formula, symmetry, theory, result
Cu₃GeSe₂S₂, "Fmm2, no. 42", r²SCAN, sulfur electric field gradient (Vzz) 12.2 ×10²¹ V/m²; EFG asymmetry (S) 0.04; magnitude of CQ(S) 20.4 MHz; position of the highest-frequency peak in the sulfur NQR spectrum 10.2 MHz
AlCoY₃S₇, "P6₃, no. 173", r²SCAN, ab-plane hole mass 14 m_e; c-axis hole effective mass 2.4 m_e